Calculations on the point defect Rh_Ga in β-gallium(III) oxide (C2/m, monoclinic) (octahedral Ga site, neutral, 1e20 defects/cm³) with HSE06 (partly with r2SCAN force constants) + T-matrix and Boltzmann transport (remark: the same calculation in r2SCAN missed its lab check) yield a mean phonon-defect scattering rate from the mass change alone (1.5 THz) of 0.11 ns⁻¹, a mean phonon-defect scattering rate from the mass change alone (2 THz) of 0.46 ns⁻¹, a mean phonon-defect scattering rate from the mass change alone (3 THz) of 3.9 ns⁻¹, a mean phonon-defect scattering rate from the mass change alone (4 THz) of 17 ns⁻¹ and a mean phonon-defect scattering rate from the mass change alone (6 THz) of 10 ns⁻¹.

Calculations on Pca2₁ Hf0.5Zr0.5O2 with Mg on 6.25% and Ta on 12.5% of the cation sites (stress-free, one quasi-random Hf13Zr13Ta4Mg2O64 cell, uniform polarization reversal with the polar and spacer layers swapping roles) with r2SCAN meta-GGA (remark: not checked against measurements; another path to the same state is lower) yield a switching barrier of 41.8 meV per formula unit.

Calculations on Si3H8 adsorbed on the Ni/Si-terminated (111) surface of NiSi precovered with 1.3 iPr-amd per nm² (1.54 nm² cell, iPr-amd: N,N'-diisopropylacetamidinate) with RPBE//rev-vdW-DF2 (remark: the same calculation in rev-vdW-DF2 missed its lab check on clean surfaces; an adsorbed state may be short-lived; only a state on top of the layer, and a chemisorbed one may have been missed; it may split as it lands) yield an adsorption energy (negative if bound) of 0.28 eV.

With optB88-vdW//rev-vdW-DF2, we obtain for the reaction Co(iPr-amd)2* + H* → Co(iPr-amd)* + HiPr-amd* on Co/Si-terminated CoSi2(110) (HiPr-amd: N,N'-diisopropylacetamidine, iPr-amd: N,N'-diisopropylacetamidinate) (remark: this method puts whole depositions too far uphill) a reaction energy (each species adsorbed separately) of -2.78 eV.

Calculations on a neutral B atom on In's site in H:InP(001)-2×2 (one H on each dimer, 1.39 nm² cell) with HSE06-D3(BJ)//r2SCAN+rVV10 (remark: r2SCAN+rVV10 missed its lab check) yield a segregation energy from the tenth atomic layer to the second atomic layer (negative if favourable) of -0.17 eV, a segregation energy from the tenth atomic layer to the fourth atomic layer (negative if favourable) of -0.66 eV, a segregation energy from the tenth atomic layer to the sixth atomic layer (negative if favourable) of -0.03 eV and a segregation energy from the tenth atomic layer to the eighth atomic layer (negative if favourable) of -0.2 eV.

Calculations on the gas-phase dissociative electron attachment e⁻ + Cu(nacnac)(CNMe) → Cu(CNMe) + nacnac⁻ (CNMe: methyl isocyanide, nacnac: N,N'-dimethyl-2,4-pentanediiminato) with PBE0-D3(BJ)//ωB97X-D3(BJ) (remark: not checked against measurements) yield a thermochemical threshold energy at 0 K of 2.55 eV.

With DD-r2SCAN, we obtain for Al on Si's site next to Mg on Si's site in alpha-quartz SiO2 (P3221) (in its lowest form at each charge) (remark: the pair may not be bound; depends on the cell's size; its two charges lie on unlike sites or axes; not checked against measurements) a pressure coefficient of the transition level's height above the valence band (-1/-2) of -30 meV/GPa and a pressure coefficient of the transition level's depth below the conduction band (-1/-2) of 159 meV/GPa.

Calculations on the etch step (*NH)(*O)SiF2 + HCl(g) → (*NH)SiClF2 + *OH (HCl breaking the Si-O back bond; once the site has reacted with 1 HF) on a-Si2N2O slab carrying 1.7 NH2, 3.4 OH and 3.4 NH per nm² of surface (at the Si that starts bonded to F at 1.58, F at 1.60, O at 1.62 and N at 1.68 Å, whose 1.62 Å bond breaks, 1.18 nm² cell) with rev-vdW-DF2//r2SCAN+rVV10 (remark: r2SCAN+rVV10 missed its lab check on barriers; a higher saddle may lie on the way; its edge-sharing tetrahedra may be unusually reactive; one patch of a glass that a learned potential made; one site of one small amorphous model; the saddle covers only a later part of the step; the saddle covers only part of the step; the surface is metastable, as it has a lower form) yield a reverse barrier of 0.86 eV.